First-principles data

transition-state theory on ωB97M-V//PBE0-D3(BJ) predicts that the gas-phase reaction Si(nPr)(OMe)3 → SiH(nPr)(OMe)2 + HCHO (remark: not checked against measurements) has a log10(k∞/s⁻¹) at 200 °C of -21.4, a log10(k∞/s⁻¹) at 300 °C of -15.4 and a log10(k∞/s⁻¹) at 400 °C of -11.2.